DFT results

Task: estimate the PBEsol result for TiNbCu2 (P4/mmm).
Answer: volume 14 Å³ per atom

Task: estimate the PBEsol result for MgRhZn (I4mm).
Answer: volume 15 Å³ per atom

Task: estimate the r2SCAN result for Al5As2Sb3 (R-3m) (under biaxial strain of -2% in the (11-20) plane).
Answer: volume 21 Å³ per atom

Task: estimate the LDA result for SrZnIn2Sn (I4mm).
Answer: volume 25 Å³ per atom

Task: estimate the HSE06 result for YMn2SnSi (Cmcm).
Answer: volume 20 Å³ per atom

Q: What does EAM (force field) give for Ta2W3 (R-3m)?
A: The volume is 17 Å³ per atom.

Q: What does HSE06 give for Mn2Ge (P63/mmc) (remark: doubtful)?
A: The volume is 17 Å³ per atom.

Task: estimate the MS-PBEl result for Ni3PdZn8 (Pm-3m).
Answer: volume 15 Å³ per atom